Calculated properties

formula; symmetry; case; theory; remark; result
FePt6Ni5; Cmmm, #65; neutral V_Pt center (next to 1 Fe, 7 Ni and 4 Pt), supercell of 36 atoms; DFT-r2SCAN; -; "mean outward displacement of first-shell atoms from the defect site -0.056 Å; maximum change in position of a host atom 0.087 Å"
Hf3Ti2N5; I4/mmm; (110) surface, 8.8 Å film; DFT-HSE06; -; theoretical E_gap 0.00 eV
Ba2MgRuO6; Fm-3m, #225; Sn_Mg center, on 1 of 4 sublattice sites; DFT-PBEsol; not the ground state; "DOS near EF (about ±0.4 eV) 0.332 states/eV per atom; spin polarization around the Fermi energy 61.95 %; total spin moment per cell 9.898 μ_B; maximum site-projected spin moment 1.294 μ_B"
neptunyl fluoride; R-3m, #166; isolated sheet, 1L nanosheet; DFT-HSE06; -; electron affinity χ 6.06 eV